Computed values

When an N atom (bonded to 3 C and Al) of intact adsorbed AlH3(NMe3) on Ru(0001), with a full layer of H in fcc hollows (coverage 0.99 per nm²) is calculated with r²SCAN ΔSCF on r²SCAN+rVV10 geometries (remark: its lab check passed, but had no case like this; the hole is probably overscreened in this small cell), the N 1s core-level binding energy (CLBE, Fermi-level reference, aligned to one measured peak) is 401.17 eV.
When [CrO$_{2}$(OH)$_{2}$](aq) + C$_{2}$H$_{2}$O$_{4}$(aq) = [CrO$_{2}$(C$_{2}$O$_{4}$)(H$_{2}$O)](aq) + H$_{2}$O (ligand, in any protonation state: oxalate) is calculated with r²SCAN-D4/SMD//B3LYP-D4 with no outer waters (remark: not checked against measurements, and ωB97M-V/SMD's mean absolute error on binding constants is 9.3 log units), the log K$_{eq}$ at 25 °C is -3.8.
We ran LC-ωPBE-D3(BJ)/SMD//B3LYP-D4 on HF$_{2}$⁻ attack on a MoO$_{2}$(OH)-OMoO$_{2}$OH cluster representing MoO$_{3}$ with Mo–O bond rupture in aqueous medium (2 further explicit waters, etchant at 1 mol/L, a path on which the metal first binds the new group) (remark: this method missed its lab check; the change with temperature is unreliable; the metal has fewer neighbors than in many solids, so may react far more easily than its film; the metal may hold too few waters; ωB97M-V's barriers on metals are below measured ones; forms with a further bridge, which can be much lower, were left out) and found that its log₁₀(k$_{TST}$/s⁻¹) per bond (80 °C, [etchant] = 1 M) is 9.4.
When Mo_5 cluster on the clean α-MoO$_{3}$(010) surface (unreacted with the surface) is calculated with PBEsol (remark: the same calculation in r2SCAN+rVV10 missed its lab check; an atom lies within the surface; a larger cell may hold a lower, longer shape), the energy of the heaped or upright form relative to the flat-lying form is -0.60 eV.
We ran PBEsol on HSE06 geometries on Pt at a substitutional site complexed with Sn at a substitutional site in elemental silicon-I (charge +1, spin 1/2, about Cs symmetry, nucleus: Pt with 3 Si at 2.34 to 2.35 Å and 1 Sn at 2.59 Å, part of the defect, 2.35 Å from the atom with the most spin) and found that its Voronoi spin population of the atom is 0.151 electrons.
We ran r²SCAN+rVV10//rev-vdW-DF2 on the reaction (EtCp)* → cyclo[C(CHCH3)CHCHCHCH]* + H* on Al-terminated NiAl(100) (remark: the same calculation in rev-vdW-DF2 missed its lab check) and found that its activation energy from the adsorbed reactant is 0.94 eV.
When a gain peak (mostly the Mo-O stretch of O bonded to Mo) in the infrared difference spectrum (after less before, reacting groups only, field normal to the surface, 20 cm-1 line width) of the step MoO2Cl2 → MoO2Cl* + Cl* on bare wurtzite-type ZnO(10$\bar{1}$0) (1.3 nm² cell) is calculated with r²SCAN+rVV10 (remark: such values missed their lab check in r2SCAN+rVV10; the product may have lower forms), the harmonic frequency is 1039 cm-1.
We ran HISS on interstitial Al in wurtzite AlN [P63mc] (net spin 1 μB at charge +2 and 0 μB at charge +1) (remark: one charge is never the lowest (negative U); such values missed their lab check) and found that its emission linewidth at 0 K for electron capture by the +2 charge state is 0.46 eV and its FWHM at 0 K of the luminescence from hole capture by a centre of charge +1 is 0.51 eV.
We ran PBEsol on Pca2₁ Hf$_{0.5}$Zr$_{0.5}$O$_{2}$ with an uncompensated oxygen-vacancy concentration of 3.12% of the O sublattice ((001) film at -2% biaxial strain, one quasi-random Hf16Zr16O62 cell, single domain, axis 1 the long one and 3 along the polarization as counted from fluorite) (remark: not checked against measurements) and found that its e33 piezoelectric coefficient is -1.20 C/m², its e31 piezoelectric coefficient is -0.80 C/m², its e32 piezoelectric coefficient is -1.58 C/m², its e15 piezoelectric coefficient is -0.04 C/m² and its e24 piezoelectric coefficient is 0.87 C/m².
We ran LAK on r²SCAN geometries on an O atom (bonded to 2 In, 1 Ga and 1 Zn at 1.89 to 2.30 Å) in a-InGaZnO (In:Ga:Zn = 2:1:3) (defect-free, quenched sample 6) (remark: such values missed their lab check; a learned potential made the glass) and found that its ¹⁷O NMR quadrupolar coupling parameter C_Q is -1.88 MHz.
When InSb (F-43m) with P on 3.12% of the Sb sites (4.5×10²⁰ cm⁻³) (periodic array of neutral dopants, at the undoped r2SCAN+rVV10 lattice, no spin-orbit coupling) is calculated with TASK on r²SCAN geometries (remark: not checked against measurements), the rms electron–defect scattering matrix element of the dopant multiplied by supercell volume Ω, for q = 0.83 Å⁻¹ at 0.74 eV from the conduction band edge is 140 eV Å³.
When an O vacancy near the interface of HfO2/SiO2 on Si(001) (model 2) (0.5 Å into the amorphous SiO2 from interface 1, the upper (001) face of Si against SiO2, total charge 0, reaction: Si-Si + H2O → Si-OH + H-Si) is calculated with HISS (remark: one path at one site in one model; the bonds that change differ from those named; not checked against measurements), the activation energy of the forward reaction is 2.73 eV, the reverse activation energy is 2.67 eV and the energy of the final state relative to the initial state is 0.06 eV.
We ran rev-vdW-DF2 on an adsorbed Bi monomer on clean TaN(100) (cubic, distorted) (remark: a soft, vacancy-free slab, unlike the real crystal) and found that its shortest distance to an Ta atom at the transition state of the lowest-barrier hop is 2.99 angstrom, its height above the topmost atom of the clean surface at the saddle point of the lowest-barrier hop is 2.18 angstrom, its Bader charge at the transition state for the most favourable hop is -0.31 e and its abs(μ$_{spin}$) on the adatom (Hirshfeld, easiest-hop saddle) is 0.00 μB.
We ran PBEsol on r²SCAN geometries on Y-for-Zr substitution in amorphous Cu$_{50}$Zr$_{50}$ (mean over sites) (remark: not checked against measurements; a learned potential made the glass; only 1 site gave a value) and found that its substitutional defect formation energy (bulk Y and bulk Zr reservoirs) is 0.18 eV.
When wurtzite AlN doped with 33.3% Y on the cation sites ((0001) film at 0% biaxial strain, one quasi-random Al32Y16N48 cell, lowest unconstrained path found for polarization reversal in 48 formula units) is calculated with r²SCAN (remark: not checked against measurements), the energy barrier for polarization reversal is 23.8 meV per formula unit.
We ran ωB97M-V//r²SCAN+rVV10 on the etch reaction InF3(s) + 3 Htfac(g) → In(tfac)3(g) + 3 HF(g) (tfac = trifluoroacetylacetonate) of solid InF$_{3}$ [R-3c] (remark: only r2SCAN+rVV10 has a lab check's verdict) and found that its overall energy of reaction per atom etched is 1.55 eV.
We ran DD-PBE0 on HSE06 geometries on Ga on the Si site complexed with a Li interstitial in quartz (silicon(IV) oxide) [P3$_{2}$21] (charge +1, spin 1/2, about C1 symmetry, nucleus: Si with 4 O at 1.60 to 1.64 Å, 3.8 Å from the atom with the most spin) (remark: HSE06, which gave the structure, may spread the hole too far) and found that its Voronoi spin population of the atom is 0.000 electrons.
When an O atom (bonded to 1 In and 2 Ga; 3.08 Å from the defect) at an O vacancy with one H 2.4 Å away (charge -1; as H on metal; the missing O was bonded to 3 In and 1 Ga; the metals nearest to the vacant site are Ga at 1.4 Å, In at 1.9 Å, In at 2.1 Å, In at 2.5 Å and Ga at 3.4 Å) in amorphous InGaZnO4 is calculated with HSE06 on r²SCAN geometries (remark: such values missed their lab check; a learned potential made the glass; it may ionize in a larger cell; metals trap two of the electrons, and in HSE06 such forms are almost never as stable as charge +1), the ¹⁷O NMR quadrupolar coupling parameter C_Q is 3.78 MHz.
When Al-for-Ti substitution in amorphous Ti$_{47}$N$_{33}$O$_{20}$ (mean over sites) is calculated with r²SCAN (remark: not checked against measurements; a learned potential made the glass; sites were chosen for an easy hop of the host's atom), the dopant–vacancy pair binding energy, adjacent Ti vacancy, positive if attractive is 0.31 eV.
When F on the O site complexed with W on the Hf site in hafnium zirconate [Pc] (polar orthorhombic phase, Hf and Zr in alternate (001) planes, charge 0, spin 3/2, on the O site with 2 Hf and 1 Zr at a mean 2.11 Å, about C1 symmetry, nucleus: O with 2 Zr at 2.01 to 2.14 Å and 1 W at 2.06 Å, 2.06 Å from the atom with the most spin) is calculated with PBEsol on HSE06 geometries (remark: the sign means little, as η is near 1), the nuclear quadrupole coupling constant of ¹⁷O is -2.11 MHz.
When subsurface B_i beneath Al/Rh-terminated RhAl(110) (1.3 B atoms/nm², most stable site up to 2.15 Å deep) is calculated with r²SCAN+rVV10 on rescaled rev-vdW-DF2 geometries (remark: the same calculation in rev-vdW-DF2 missed its lab check on pure metals), the reaction energy ΔE for BH$_{3}$(g) → absorbed B + 3/2 H$_{2}$(g) (ΔE < 0 exothermic) is 0.57 eV and the ΔE vs. B(ads) is 0.99 eV.
We ran PBE0-D3(BJ)//ωB97X-D3(BJ) on the gas-phase formation of PH$_{2}$SiCl$_{3}$ and H$_{2}$ from SiHCl$_{3}$ and PH$_{3}$ by protonolysis and found that its H(products) − H(reactants) at 298 K is -16.9 kJ mol⁻¹.
We ran RPBE on one Ti adatom on the Cu(100) surface biaxially compressed by 1.5% (remark: the same calculation in r2SCAN+rVV10 missed its lab check on metal adatoms) and found that its E$_{ads}$ (vs. isolated atom, negative = bound) is -3.073 eV.
When an O atom (bonded to 2 Ga and 1 Zn; 3.61 Å from the defect) at interstitial H (charge +1; as a hydroxyl; nearest metals Zn at 2.2 Å, Zn at 2.5 Å, Ga at 2.7 Å, Zn at 2.7 Å and Ga at 2.8 Å) in gallium zinc oxide (amorphous, 1 Ga per 1 Zn) is calculated with r²SCAN (remark: such values missed their lab check; a learned potential made the glass; includes a lasting rearrangement of the glass), the ¹⁷O NMR quadrupolar coupling parameter C_Q is 5.50 MHz and the asymmetry parameter η of the electric field gradient tensor is 0.34.
We ran HSE06 on W on Si's site near the interface of SiO2 on Si(001) (model 3) (1.4 Å into the amorphous SiO2 from interface 2, at a site bonded to 4 O) (remark: one site in one model; shallow levels aren't counted) and found that its q(E$_{F}$ = E$_{VBM}$), Si is 1 e and its q at E$_{F}$ = E$_{CBM}$ of Si is 0.00 e.
We ran HSE06-D3(BJ)//r²SCAN+rVV10 with a ωB97M-V cluster correction on the reaction N-H* + Sn(tBu)(NMe2)3 → N-Sn(tBu)(NMe2)2* + HNMe2 (first ligand exchange) on β-Si$_{3}$N$_{4}$(0001) terminated with 6.0 NH$_{2}$ and 6.0 NH groups per nm² (1.50 nm² cell) (remark: not checked against measurements; includes a rearrangement after desorption) and found that its gaseous product desorption energy is -0.76 eV.
When IrCl(CO)$_{3}$* dissociation to Ir(CO)$_{3}$* and Cl* on the Al/Ir-terminated IrAl(110) surface at a preadsorbed C$_{2}$H$_{5}$ coverage of 3.9 nm⁻² (1.02 nm² cell) is calculated with harmonic transition-state theory on RPBE//rev-vdW-DF2 (remark: the saddle has no imaginary mode on a rigid slab; any barrier to entering the layer is left out; may be too fast, as any rise to the separated fragments isn't counted), the base-10 logarithm of the reaction probability per incident gas molecule at 300 °C, if not blocked by the layer is -7.3.
When an O atom (bonded to 2 Ga and 1 Zn; 3.08 Å from the defect) at an O vacancy (charge +2; the missing O was bonded to 2 Ga and 1 Zn; nearest metals Zn at 2.2 Å, Ga at 2.7 Å, Ga at 3.3 Å, Ga at 3.5 Å and Zn at 3.5 Å) in gallium zinc oxide (amorphous, 2 Ga per 1 Zn) is calculated with r²SCAN (remark: not checked against measurements; a learned potential made the glass; without the cell's charged background, about 0.2 eV higher per unit of positive charge; with the core hole its sign may differ), the O 1s XPS binding energy shift (initial-state approximation) referenced to the mean of all O sites in the defect-free film is 0.32 eV and the ΔE$_{B}$(O 1s, initial state) with respect to the same site in the defect-free cell is 0.20 eV.
When Sb diffusing interstitially in c-boron nitride (path: the lowest for long-range travel, charge -1) is calculated with r²SCAN (remark: a rival form or path lies close; not checked against measurements), the ΔV$_{m}$ (> 0 if the migration barrier rises under compression) is 5.7 Å³, the dE_m/dε for in-plane biaxial strain, (001) plane (ε > 0 in tension, min. over orientations) is -443 meV/%, the rate of change of the diffusion barrier with equibiaxial tensile strain in the (001) plane, highest value over orientations is 8 meV/%, the lowest (signed) strain coefficient of the migration energy among orientations, under uniaxial tension along [110] is -257 meV/% and the maximum strain derivative of the migration barrier over orientations, uniaxial stress along [110] (tensile strain positive) is 105 meV/%.
When gaseous Fe(CO)3(thf) (name: tricarbonyl(tetrahydrofuran)iron) is calculated with ωB97M-V//ωB97X-D3(BJ), the spin multiplicity of the ground state is 3.
We ran rev-vdW-DF2 on the surface reaction H$_{2}$O(a) → OH(a) + H(a) on the Si termination of NiSi$_{2}$(111) in the presence of 15.6 preadsorbed Si atoms per nm² (1.15 nm² cell) (remark: this method missed its lab check on clean surfaces' barriers; the surface itself rearranges) and found that its activation energy from the adsorbed reactant is 0.34 eV and its apparent activation barrier, referenced to the gas-phase reactant is 0.16 eV.
We ran RPBE//r²SCAN+rVV10 on the reaction Fe* + SiF4(g) → [1 Si in Fe's place, with 1 F adsorbed]* + FeF3(g) at a top Fe atom (originally bonded to 5 O) on bare α-Fe2O3(01-12) (1.35 nm² cell) (remark: not checked against measurements; a state may be metastable) and found that its conversion-step reaction energy (negative = exothermic) is 2.37 eV.